Simulation summary

formula & symmetry & theory & splitting between the top valence band and the next same-spin band [eV] \\
\hline
PbCm2Br2 & P-3m1 & r2SCAN+rVV10 & 0.00 \\